Calculated properties

compound & space group & system & method & remark & result & lab value \\
\hline
Ti2GaC & R-3m & - & PBEsol & - & formation energy -0.79 eV per atom & - \\
ordered Mg0.5Zn0.5SnAs2 & I-4 & lead at the tin position (site 1 of 2), on 1 of 10 sublattice sites & OFR2 & doubtful: it includes the strain energy of another functional's geometry & substitution energy 0.59 eV & - \\
BaSn2Te3 & Pmc21 & neutral Te interstitial, 24-atom cell, from the pure elements & HSE06 & doubtful: it includes the strain energy of another functional's geometry & formation energy 0.95 eV & - \\
nickel & - & - & PBEsol & - & lattice constant a 3.461 Å; density 9.402 g/cm³; mean distance to the nearest neighbour 2.447 Å; mean distance from Ni to its 12 nearest neighbours 2.447 Å & a = 3.52 Å (fcc, 298 K), density 8.9 g/cm³ (cubic, 293 K) \\
monoclinic Cu2SiS3 & - & chromium at the copper position (site 1 of 2), 25% Cr doping & PBEsol & - & net spin moment of the cell 5 μB; largest spin moment on one atom 3.613 μB & - \\
Co2FeSi & Fm-3m & Sb substituting for Si, 1 in 8 & optPBE-vdW & doubtful & spin polarisation near the Fermi level -66.44 % & - \\
In2Ga3P4As & Cm & neutral P vacancy (next to 2 Ga and 2 In), 30-atom cell, from the pure elements & r²SCAN & - & formation energy 3.25 eV & - \\
Cu4Cd2TiSnSe4Te4 & Amm2 & - & PET-OMat-S (machine-learned potential) & - & volume 27.3 Å³ per atom & - \\
BaHfWN4 & P21/m & - & HSE12 & - & computed band gap 3.34 eV & - \\
TaFeTe2 & P3m1 & 2D sheet, 1 layer thick & LDA & - & net magnetic moment 0.09 μB per atom & - \\
ordered Ba0.75Sr0.25Mg2 & R3m & neutral strontium-site vacancy, 48-atom simulation cell, with respect to the elemental phases & PBEsol & - & formation energy 1.64 eV & - \\
Hf5Ti2C7 & C2/m & silicon at the carbon position (site 2 of 4), on 1 of 21 sublattice sites & r²SCAN & - & substitution energy 3.56 eV & - \\
Na4CdAs2(11-20) & R-3m & t_film = 12.8 Å & HISS & - & electron affinity 3.00 eV & - \\
GdGa3O6 & C2/m & - & ωB97X & - & largest spin moment on one atom 6.828 μB & - \\
Sc2Ir6B & Fm-3m & yttrium at the scandium position, on 1 of 8 sublattice sites & rev-vdW-DF2 & doubtful: it includes the strain energy of another functional's geometry & substitution energy 0.57 eV & - \\
NiPdF10 & P-1 & - & r2SCAN+D3(BJ) & - & density of states within about 0.4 eV of the Fermi level 0.623 states/eV per atom; spin polarisation near the Fermi level -74.28 %; largest spin moment on one atom 1.314 μB & - \\
OsTlOCl4 & C2/m & 2D sheet, N = 2 layers & rVV10 & - & density of states within about 0.2 eV of the Fermi level 0.574 states/eV per atom & - \\
Pt3Au & Pmmm & - & SevenNet-0 (machine-learned potential) & - & formation energy 0.05 eV per atom & - \\
Co5Ni3Si4 & Pm & arsenic at the silicon position (site 4 of 4), on 1 of 8 sublattice sites & r²SCAN & - & lattice constant a 4.917 Å; lattice constant b 3.671 Å; lattice constant c 7.014 Å; mean distance from the doped site to its 10 nearest neighbours 2.420 Å; change in volume per atom 1.417 % & - \\
Cd4MgS3Se2 & Cm & - & r²SCAN & - & formation energy -0.93 eV per atom & - \\
SiP & R-3m & sheet, 2 layers & HSE06+D3 & - & electron affinity 3.99 eV & - \\
molybdenum disilicide & - & thin film exposing the (101) face, t ≈ 12 Å, outermost Si atoms replaced with Ge & PBEsol & - & mean distance to the nearest neighbour 2.566 Å; height between the outermost atoms 10.82 Å; distance from a replaced site to the nearest atom of the rest of the film 2.601 Å & - \\
CoTeI & - & 2D sheet & HSE06 & - & work function 5.10 eV & - \\
LaPt6Ge3Si & P-6m2 & - & r²SCAN & - & density of states within about 0.4 eV of the Fermi level 0.371 states/eV per atom & - \\